Simulation summary

## clean (110) facet of W, reaction MoF6 → MoF5* + F* at a full inhibitor layer of butanal (bound by butanal → C4H7O* + ½ H2; 4.0 per nm²), 1.48 nm² cell
r²SCAN+rVV10 results
remark: not checked against measurements
final-state energy with products adsorbed, relative to reactants at infinite separation: -1.74 eV

## a-HfO2 (6.7 OH/nm²), HfCl4 adsorbed on a full inhibitor layer of pinacolborane (bound by HBpin + H* → BC6H12O2* + H2; 3.3 per nm²), 1.19 nm² cell
transition-state theory on HSE06-D3(BJ)//r²SCAN+rVV10 results
remark: not checked against measurements; one patch of a glass that a learned potential made; with estimated vibrations
log10 of the first-order rate constant for molecular desorption in s⁻¹ at 150 °C: 11.6
log10 of the first-order rate constant for molecular desorption in s⁻¹ at 250 °C: 12.6

## amorphous SiO2 with 4.1 OH per nm², reaction O-[C3H9Si]* + NiCp2 → O-Ni(C5H5)* + [C3H9Si]C5H5 (NiCp2 = bis(cyclopentadienyl)nickel) at a full inhibitor layer of (dimethylamino)trimethylsilane (bound by SiMe3(NMe2) + H* → SiC3H9* + C2H7N; 2.8 per nm²), less one molecule per cell,, 1.45 nm² cell
rev-vdW-DF2//r²SCAN+rVV10 results
remark: not checked against measurements; a higher saddle may lie on the way; an unconfirmed saddle; one patch of a glass that a learned potential made; the slab has a lower form
ETS relative to the separated reactants: 2.83 eV
reaction barrier from the adsorbed state: 3.47 eV

## bare Ru(0001), tricarbonyl(trimethylenemethane)ruthenium adsorbed on a full inhibitor layer of FC6H4NH2 (bound by FC6H4NH2 → C6H5NF* + ½ H2; 2.5 per nm²), 1.57 nm² cell
r²SCAN+rVV10 results
minimum interatomic distance between H of the adsorbed molecule and F of the inhibitor layer: 2.42 Å
z-position of the precursor Ru relative to the top heavy atom of the undisturbed layer: -0.4 Å
net charge of the adsorbed molecule by Bader charge analysis: -0.01 e

## (2×1)-reconstructed Si0.5Ge0.5(100) with each dimer atom capped by one Cl, reaction Cl* + PH2(tBu) → PH(tBu)* + HCl (PH2(tBu) = (tert-butyl)phosphine), 1.22 nm² cell
r²SCAN+rVV10 results
remark: not checked against measurements; one random arrangement of the alloy
energy of the separated products relative to the separated reactants: 0.13 eV

## TiN(111), with a full layer of O in the places of the next N, and H on one O in three, carrying the product of O-H* + WF6 → O-WF5* + HF, H2 adsorbed, 0.93 nm² cell, gas at 10 Pa
transition-state theory on optB88-vdW//r²SCAN+rVV10 results
remark: not checked against measurements
log10(θ) at adsorption-desorption equilibrium for the intact molecule, 250 °C, reactions ignored: -6.8

## bare Cu(111), reaction Ru(EtCp)(dmpd) → C14H19Ru* + H* (by C-H scission; Ru(EtCp)(dmpd) = (2,4-dimethylpentadienyl)(ethylcyclopentadienyl)ruthenium) at a full inhibitor layer of 3-hexyne (bound by hexyne → C6H9* + ½ H2; 2.7 per nm²), less one molecule per cell,, 1.48 nm² cell, gas at 10 Pa
transition-state theory on rev-vdW-DF2//r²SCAN+rVV10 results
remark: not checked against measurements; an unconfirmed saddle; assumes that the H is carried off; the inhibitors move aside, over an unknown barrier; with estimated vibrations
log10 of the net rate per site in s⁻¹ at 150 °C, ignoring competing reactions: -10.7
log10 of the net rate per site in s⁻¹ at 250 °C, ignoring competing reactions: -8.8
log10 of the net rate per site in s⁻¹ at 350 °C, ignoring competing reactions: -7.5

## Mo(110), with half a layer of O in threefold hollows (2×1), tricarbonyl(trimethylenemethane)ruthenium adsorbed on a full inhibitor layer of aniline (bound by aniline → C6H6N* + ½ H2; 3.9 per nm²), less one molecule per cell,, 1.82 nm² cell
optB88-vdW//r²SCAN+rVV10 results
remark: not checked against measurements
adsorption energy for molecular (undissociated) adsorption, negative if favorable: -0.74 eV